DFT results

a-SiO2 (4.1 OH/nm²), reaction O-H* + Ru(EtCp)2 → O-Ru(EtCp)* + EtCpH (Ru(EtCp)2 = bis(ethylcyclopentadienyl)ruthenium) at a full inhibitor layer of butyltrihydroxysilane (bound by Si(nBu)(OH)3 + H* → SiC4H11O2* + H2O; 2.8 per nm²), less one molecule per cell,, 1.45 nm² cell, gas at 10 Pa by transition-state theory on optB88-vdW//r2SCAN+rVV10 (remark: not checked against measurements; an unconfirmed saddle; one patch of a glass that a learned potential made; the separated products may be too high; the slab has a lower form; with estimated vibrations) => log10 of the net rate per site in s⁻¹ at 150 °C, ignoring competing reactions -13.2, log10 of the net rate per site in s⁻¹ at 250 °C, ignoring competing reactions -10.3, log10 of the net rate per site in s⁻¹ at 350 °C, ignoring competing reactions -9.1